crystal	space group	case	theory	remark	result	measured
Ge4Ti3Zr2	P21/c	(100) face, 13.0 Å film	r2SCAN	-	surface formation energy 1.7 J m-2	-
B2 AlY	-	(110) face, 10.1 Å film	r²SCAN-L	-	calculated energy band gap 0.0 eV	-
ClHgTl	-	thin (100)-oriented layer, about 9 Å thick (on the ordered crystal's own axes)	HSE06	-	calculated energy band gap 1.5 eV	-
θ-aluminum(III) oxide	-	substitutional Cd impurity at the Al site (Cd_Al) (4-fold site), 1 in 16	DD-RSH-CAM	-	calculated largest gap near E_F 4.393 eV; calculated energy of the lowest unoccupied state relative to the highest occupied state 3.460 eV; M_tot per cell 1 Bohr magnetons; largest local magnetic moment (spin contribution) 0.762 Bohr magnetons	undoped Al2O3 (θ, C2/m): band gap = 7.4 eV
AsSc4Te3	I4/mmm	(100) face, 11.4 Å film	r²SCAN+SOC	doubtful: it includes the strain energy of another functional's geometry	surface formation energy 0.4 J m-2	-
dizirconium carbide (Zr2C)	R-3m	(11-20) face, 5.0 Å film	HSE06	-	electron work function 3.1 eV	-
TiVO4	Pmma	(110) surface, 7.9 Å film	PBEsol	-	electron work function 4.7 eV	-
Al2MnO8W	Cmmm	neutral antisite Al on the W sublattice (Al_W), 48-atom cell	r2SCAN	-	M_tot per cell 9.069 Bohr magnetons; largest local magnetic moment (spin contribution) 2.554 Bohr magnetons	-
AlAuNb	P63/mmc	(11-20) face, 8.8 Å film	r2SCAN	-	electron work function 4.7 eV	-
MoW2	-	thin (101)-oriented layer, about 12 Å thick ({310} on the underlying cubic axes)	PBEsol	-	DOS near E_F (about ±0.2 eV) 0.767 states/eV per atom	-
Au2BaMg5	Immm	substitutional In impurity at the Mg site (In_Mg) (2-fold site), 1 in 20	PBEsol	-	DOS near E_F (about ±0.4 eV) 0.539 states/eV per atom	-
Ba2H6Os	Fm-3m	(111) face, 13.8 Å film	OFR2	-	ionization potential (IP) 2.5 eV	-